| Compound | Symmetry | Case | Functional | Remark | Result |
|---|---|---|---|---|---|
| gaseous MoOBr4 | - | name: tetrabromooxomolybdenum | ωB97M-V//ωB97X-D3(BJ) | not checked against measurements | vertical ionization energy 10.02 eV; first adiabatic ionization energy (cation relaxes to a rearranged structure) 9.19 eV; vertical electron affinity (VEA) 4.54 eV; adiabatic electron affinity 4.77 eV; VDE (anion) 4.86 eV |
| mixed H/I-terminated Si(111), made from the one-H-per-top-Si-atom surface by replacing 7.8 H per nm² with I | - | 1.15 nm² cell | r²SCAN+rVV10 | - | average Bader charge on added I atoms coordinated to 1 Si -0.52 e; ⟨d(I–Si)⟩ for added I bonded to 1 Si 2.447 Å |
| zincblende SiGe | - | V_Ge–F_i center, an ordered alloy, charge -1, spin 1, about Cs symmetry, nucleus: Ge with 3 Si at 2.39 to 2.42 Å, with the most spin, mean of 3 alike | DD-PBE0 on HSE06 geometries | the isotropic part lacks core polarization | isotropic ⁷³Ge hyperfine constant -103 MHz; ⁷³Ge axial hyperfine parameter b (defined by A∥ = a + 2b) -6.36 MHz |
| the reaction H2O* + O* → 2 OH* on Si-terminated C54-TiSi2(111) | - | - | r²SCAN+rVV10//rev-vdW-DF2 | not checked against measurements | reaction energy relative to isolated adsorbed species, without coadsorbate interactions -0.29 eV |
| indium gallium zinc oxide | R3m, no. 160 | oxygen vacancies, ordered model, (3 Ga + 1 Zn)-coordinated O site, charge +2, no free-carrier scattering, 1e20 defects/cm³, averaged over directions | r²SCAN + T-matrix and Boltzmann transport | this method missed its lab check on dopants that give free carriers; the defect's scattering is probably a little low; the change in the bonds probably reaches beyond the atoms calculated; the real, disordered material conducts heat much less well; a lower structure may have been missed; this charge state may not be the stable one | κ_lat(200 K) 31.2 W m-1 K-1; κ_lat(400 K) 14.5 W m-1 K-1; κ_lat(600 K) 9.64 W m-1 K-1 |
| interstitial N at the coincidence interface of C54 TiSi2(001) with bcc Ta(110) | - | one solute atom per 1.18 nm², matched at 6:15 surface cells, rotated by 10.7°, Ta strained by 1.6% and 0.2%, with a the shortest axis and c the longest | r2SCAN meta-GGA | not checked against measurements; an idealized interface, with no sites tried inside the Ta; the conductor would break within itself first | E_seg^FS, interstitial solute from bulk TiSi2 to the TiSi2 fracture surface (negative = bound) -2.53 eV |
| amorphous multicomponent oxide with In, Ga and Zn cations in a mole ratio of 5:1:3 | - | O atom (bonded to 3 In and 1 Zn; 3.80 Å from the defect) at an O vacancy holding one H (charge +1; as H on metal; the missing O was bonded to 3 In and 1 Zn; nearest metals Zn at 1.6 Å, In at 2.1 Å, In at 2.6 Å, Zn at 3.0 Å and In at 3.0 Å) | LAK on r²SCAN geometries | such values missed their lab check; a learned potential made the glass | ¹⁷O NMR quadrupolar coupling parameter C_Q 2.41 MHz |
| reactant complex of the gas-phase oxidative addition Ru(tmm)(CO)2 + CH4 → RuH(CH3)(tmm)(CO)2 | - | singlet; tmm: trimethylenemethane | PBE0-D3(BJ)//ωB97X-D3(BJ) | not checked against measurements | H_rel (298 K, separated reactants as zero) -34.9 kJ/mol |
| gaseous WCl5(NCO) | - | name: pentachloro(isocyanato)tungsten | binary-encounter-Bethe (BEB) theory on Hartree-Fock orbitals with an ωB97M-V threshold | not checked against measurements; Hartree-Fock's electronic state may differ from DFT's | maximum total electron ionization cross section σ_max 22.3 Å²; electron energy at the peak of the ionisation cross section 78 eV |
| monoanion [AsO2(H3SiO4)(OH)]⁻ in water solution | - | tetrahedral, singlet, ligand bound by 1 O, protonated at O ×3; ligand, in any protonation state: silicate | B3LYP-D4/C-PCM with no outer waters | - | distance between arsenic and the coordinating oxygen of the ligand 1.787 Å; shortest bond length from As to oxo 1.648 Å; longest bond length from As to oxo 1.668 Å; As–O distance to the hydroxido ligand 1.773 Å |
| borophosphosilicate glass with a 3:2:14 molar ratio of boron to phosphorus to silicon (model composition Si28B6P4O75) | - | reaction B-O + H2 → B-H + H-O of one molecule with one B-O bond, at one 1.36 Å bond picked for a low product, with the attacked B bonded to 3 O, and the leaving O to 1 B and 1 Si at an angle of 149° to the bond, at the transition state | r²SCAN+rVV10 | the glass is a bond-switching model | atoms-in-molecules (AIM) charge on the B undergoing attack 2.37 e; atoms-in-molecules (AIM) net charge of the leaving oxygen -1.51 e; Bader charge q of the attacking H from the incoming molecule -0.51 e; net atomic charge of the transferred H from Bader analysis 0.48 e |
| monoclinic zirconia | P21/c, no. 14 | N_O–H_i center, charge +1, spin 1/2, on the O site with 3 Zr at a mean 2.09 Å, about C1 symmetry, nucleus: Zr with 6 O at 2.05 to 2.23 Å and 1 N at 2.37 Å, 2.37 Å from the atom with the most spin | DD-PBE0 on HSE06 geometries | this charge is never the stable one; the isotropic part lacks core polarization | axial hyperfine parameter b of ⁹¹Zr (defined by A∥ = a + 2b) -4.26 MHz |
| CCHC(CC)CHCHCC on O-precovered Ru(0001) (7.9 O/nm²) | - | 1.02 nm² cell | rev-vdW-DF2 | - | d_min(C–Ru), adsorbate C to surface Ru 1.94 Å; r_max(C–C), adsorbate-internal bonds 1.48 Å |
| amorphous In-Ga-O with In:Ga = 3:1 | - | O atom (bonded to 2 In and 1 Ga; 3.41 Å from the defect) at interstitial H (charge -1; as H on metal; nearest metals Ga at 1.5 Å, Ga at 3.0 Å, In at 3.0 Å, Ga at 3.1 Å and Ga at 3.2 Å) | HSE06 on r²SCAN geometries | such values missed their lab check; a learned potential made the glass; usually not the lowest form at this charge; the sign means little, as η is near 1 | ¹⁷O NMR quadrupolar coupling parameter C_Q -1.29 MHz |
| Pca2_1 HfO2 (010) slab in vacuum (3 cation layers) | - | polar axis c, bare | HSE06 on r²SCAN+rVV10 geometries | not checked against measurements; it may have no barrier to the lower form; only metastable | specific surface energy (mean of both faces) 2.26 J m-2; energy with respect to the bulk monoclinic (P21/c) phase 1311.5 meV per cation; magnitude of the vacuum-level step across the film 0.20 eV |
| CH2C(O)CHCO/Rh(111) | - | - | rev-vdW-DF2 | - | d_min(C–Rh), adsorbate C to surface Rh 2.04 Å; d_min(O–Rh), adsorbate O to surface Rh 2.06 Å; longest intra-adsorbate C-H bond length 1.10 Å; r_max(C–C), adsorbate-internal bonds 1.48 Å; longest intra-adsorbate C-O bond length 1.33 Å |